Computed values

When V_O–H complex near the a-HfO2/a-In3GaZn2O8 interface (2.9 Å into the a-In3GaZn2O8 from interface 1) is calculated with HSE06 (remark: one site in one model; includes a wider rearrangement of the stack; a lower structure may be missing; the passivant doesn't stay bonded at the defect; its depth differs with its charge; not checked against measurements), the H dissociation energy to interstitial H 6.3 Å into a-In3GaZn2O8, EF at the VBM of a-In3GaZn2O8 is -0.18 eV, the binding energy relative to interstitial H 6.3 Å into amorphous In3GaZn2O8, bound positive, midgap Fermi level of amorphous In3GaZn2O8 is -0.18 eV and the Eb (positive if bound) vs. interstitial H 6.3 Å into amorphous In3GaZn2O8, EF at the conduction band minimum of amorphous In3GaZn2O8 is -0.18 eV.